Computed values

PBEsol at r²SCAN's lattice predicts that B_Si-C_i in Si (charge 0, C2v symmetry, local vibrational mode: the 2nd highest of 4) has a harmonic vibrational frequency (64-site supercell, single k-point) of 807 cm-1.

DFT-PBEsol gives the band of the antisymmetric C-H stretch of CH2 bonded to two C (mixed with the antisymmetric C-H stretch of CH3 bonded to C; one mode per cell) at the reacting site after the step O-H* + Si(nPr)(OMe)3 → O-Si(nPr)(OMe)2* + MeOH on α-cristobalite SiO2(101) with 4.9 single silanols per nm² (1.6 nm² cell) (remark: such values missed their lab check in r2SCAN+rVV10; the product may have lower forms) a harm. freq. of 2987 cm-1.